We ran WC on tetragonal LaAuZn2Sn (I4mm) (remark: without LO-TO splitting) and found that its maximum zone-center phonon frequency (no LO-TO splitting) is 200 1/cm. When rhombohedral CaMgSbCl (R-3m) (same cell size and shape as CaMgAsCl) is calculated with DD-r2SCANH+SOC, the theoretical VBM–CBM gap is 2.2 eV. When orthorhombic CaSn2Pb2S5 (Imm2) is calculated with r2SCAN+rVV10, the formation energy from the elements is -1.0 eV atom⁻¹. We ran r2SCAN on rhombohedral CaHgI2 (R-3m) (+3% isotropic strain within the (11-20) plane) (remark: without LO-TO splitting) and found that its maximum zone-center phonon frequency (no LO-TO splitting) is 208 1/cm.